Calculated properties

When a sodium dopant on a calcium site (NaCa) in SrCa2WN4 (Pbca) is calculated with r2SCAN, against HSE06's band edges, the donor ionisation energy (E_C − E_D) is 3.10 eV, the deepest defect level measured from the nearest band edge is 0.64 eV and the dopant acceptor ionisation energy from the valence-band edge is 0.64 eV.
When nickel in an interstitial position (Ni(i)) in Sr3W2O9 (C2/c) is calculated with r2SCAN, against HSE06's band edges, the donor ionisation energy (E_C − E_D) is 0.82 eV and the deepest defect level measured from the nearest band edge is 1.90 eV.
When nickel in an interstitial position (Ni(i)) in CuHg2AlS4 (I-4) is calculated with r2SCAN, against HSE06's band edges, the donor ionisation energy (E_C − E_D) is 0.44 eV and the deepest defect level measured from the nearest band edge is 0.44 eV.
We ran r2SCAN, against HSE06's band edges on an indium dopant on a tin site (InSn) in tin(IV) sulfide (Fd-3m) and found that its donor ionisation energy (E_C − E_D) is 1.40 eV, its E_A − E_V is 0.67 eV, its deepest defect level measured from the nearest band edge is 0.67 eV, its defect-related photoluminescence (PL) peak energy is 0.98 eV and its classical capture barrier is 0.52 eV.
We ran a hydrogen-like model (on r2SCAN's band mass) on chlorine in an interstitial position (Cl(i)) in Sm3Cu3Sb4 (I-43d) (remark: a hydrogen-like estimate; 4f levels left out) and found that its donor ionisation energy (E_C − E_D) is 0.00 eV and its deepest defect level measured from the nearest band edge is 0.00 eV.
When Co on In's site in AgInS2 (Pna21) is calculated with r2SCAN, against HSE06's band edges, the donor ionisation energy (E_C − E_D) is 1.43 eV, the E_A − E_V is 0.81 eV and the deepest defect level measured from the nearest band edge is 0.80 eV.
We ran r2SCAN, against HSE06's band edges on interstitial Ni in Bi3Ga5O12 (Ia-3d) and found that its donor ionisation energy (E_C − E_D) is 1.45 eV and its deepest defect level measured from the nearest band edge is 2.05 eV.
We ran r2SCAN, against HSE06's band edges on a native silicon interstitial (Si(i)) in GeSiO4 (P3121) and found that its donor ionisation energy (E_C − E_D) is 2.41 eV and its deepest defect level measured from the nearest band edge is 2.49 eV.
We ran r2SCAN, against HSE06's band edges on a tellurium dopant on a nitrogen site (TeN) in pyrite-type SiN2 and found that its donor ionisation energy (E_C − E_D) is 2.86 eV, its E_A − E_V is 3.87 eV and its deepest defect level measured from the nearest band edge is 2.86 eV.
We ran r2SCAN, against HSE06's band edges on a gallium dopant on a silicon site (GaSi) in KSi2P3 (C2/c) and found that its donor ionisation energy (E_C − E_D) is 1.33 eV, its E_A − E_V is 0.35 eV and its deepest defect level measured from the nearest band edge is 0.35 eV.
We ran r2SCAN, against HSE06's band edges on a tungsten dopant on a niobium site (WNb) in wolframite-type scandium niobate (P2/c) and found that its donor ionisation energy (E_C − E_D) is 1.01 eV, its E_A − E_V is 4.59 eV and its deepest defect level measured from the nearest band edge is 1.01 eV.
When interstitial H in BaZn2As2 (P-3m1) is calculated with r2SCAN, against HSE06's band edges, the donor ionisation energy (E_C − E_D) is 0.61 eV, the deepest defect level measured from the nearest band edge is 0.33 eV, the E_A − E_V is 0.33 eV and the formation energy of H_i⁺ at the VBM is 1.17 eV.
We ran r2SCAN+rVV10, against HSE06's band edges on Sn on Si's site in Ba3SiS5 (Pnma) and found that its donor ionisation energy (E_C − E_D) is 3.30 eV, its E_A − E_V is 2.64 eV and its deepest defect level measured from the nearest band edge is 1.18 eV.
We ran r2SCAN, against HSE06's band edges on a molybdenum dopant on a copper site (MoCu) in Cu2ZnGeTeS3 (Cm) and found that its donor ionisation energy (E_C − E_D) is 0.36 eV, its E_A − E_V is 1.00 eV, its deepest defect level measured from the nearest band edge is 0.44 eV, its defect-related photoluminescence (PL) peak energy is 0.43 eV and its classical capture barrier is 0.17 eV.
We ran r2SCAN, against HSE06's band edges on cobalt in an interstitial position (Co(i)) in La3ScO6 (R-3) and found that its donor ionisation energy (E_C − E_D) is 1.53 eV, its E_A − E_V is 4.48 eV and its deepest defect level measured from the nearest band edge is 2.71 eV.
We ran r2SCAN+rVV10, against HSE06's band edges on magnesium in an interstitial position (Mg(i)) in Sb8Se3S9 (P-1) and found that its donor ionisation energy (E_C − E_D) is 0.46 eV and its deepest defect level measured from the nearest band edge is 0.46 eV.
We ran a hydrogen-like model (on r2SCAN+rVV10's band mass) on zinc in an interstitial position (Zn(i)) in MgHgTe2 (R3m) (remark: a hydrogen-like estimate) and found that its donor ionisation energy (E_C − E_D) is 0.01 eV and its deepest defect level measured from the nearest band edge is 0.03 eV.
When a vanadium dopant on a tungsten site in delta-tungstic oxide is calculated with r2SCAN, against HSE06's band edges, the donor ionisation energy (E_C − E_D) is 1.78 eV, the E_A − E_V is 1.19 eV and the deepest defect level measured from the nearest band edge is 1.19 eV.
When Cr on V's site in SnV4O12 (C2) is calculated with r2SCAN, against HSE06's band edges, the donor ionisation energy (E_C − E_D) is 1.93 eV, the E_A − E_V is 3.37 eV, the deepest defect level measured from the nearest band edge is 1.93 eV, the defect-related photoluminescence (PL) peak energy is 1.44 eV and the classical capture barrier is 0.59 eV.
When a native selenium interstitial (Se(i)) in hafnium diselenide (P-3m1) is calculated with r2SCAN+rVV10, against HSE06's band edges, the donor ionisation energy (E_C − E_D) is 1.14 eV and the deepest defect level measured from the nearest band edge is 0.02 eV.
When magnesium in an interstitial position (Mg(i)) in zincite (zinc(II) oxide) is calculated with a hydrogen-like model (on r2SCAN's band mass) (remark: a hydrogen-like estimate), the donor ionisation energy (E_C − E_D) is 0.03 eV and the deepest defect level measured from the nearest band edge is 0.13 eV.
We ran r2SCAN+rVV10, against HSE06's band edges on silicon in an interstitial position (Si(i)) in Mg4Se3S (R3m) and found that its donor ionisation energy (E_C − E_D) is 1.44 eV, its E_A − E_V is 2.82 eV and its deepest defect level measured from the nearest band edge is 1.67 eV.
We ran r2SCAN, against HSE06's band edges on a tellurium dopant on a silicon site (TeSi) in 4H-silicon carbide and found that its donor ionisation energy (E_C − E_D) is 0.61 eV and its deepest defect level measured from the nearest band edge is 0.83 eV.
When Te on N's site in MoN2 (P-6m2) is calculated with r2SCAN, against HSE06's band edges, the donor ionisation energy (E_C − E_D) is 0.06 eV and the deepest defect level measured from the nearest band edge is 0.06 eV.